Task: estimate the HSE06 on r2SCAN geometries result for a Ga atom (bonded to 4 O; 3.97 Å from the defect) (the higher in coupling of 2 such) at an O vacancy (charge 0; the missing O was bonded to 3 Ga and 1 Zn; nearest metals Ga at 1.6 Å, Ga at 1.8 Å, Ga at 2.1 Å, Zn at 2.7 Å and Ga at 3.5 Å) in amorphous oxide of Ga and Zn in the atomic ratio 5:1 (remark: such values missed their lab check; a learned potential made the glass).
Answer: quadrupole coupling C_Q of ⁷¹Ga 25.3 MHz

Q: What does HSE06 on r2SCAN geometries give for a Ga atom (bonded to 4 O; 3.81 Å from the defect) at an O vacancy holding one H (charge +1; as H on metal; the missing O was bonded to 2 Ga and 1 Zn; nearest metals Ga at 1.7 Å, Zn at 1.8 Å, Ga at 3.0 Å, Zn at 3.3 Å and Ga at 3.5 Å) in amorphous oxide of Ga and Zn in the atomic ratio 2:1 (remark: such values missed their lab check; a learned potential made the glass)?
A: The quadrupole coupling C_Q of ⁷¹Ga is -18.1 MHz.

Task: estimate the r²SCAN result for a Ga atom (bonded to 5 O; 4.00 Å from the defect) at interstitial H (charge +1; as a hydroxyl; nearest metals Ga at 2.4 Å, Ga at 2.5 Å, Ga at 2.7 Å, Ga at 3.0 Å and Ga at 3.5 Å) in Ga₂O₃ (amorphous) (remark: such values missed their lab check; a learned potential made the glass; includes a lasting rearrangement of the glass).
Answer: quadrupole coupling C_Q of ⁷¹Ga -22.1 MHz and field-gradient asymmetry η 0.45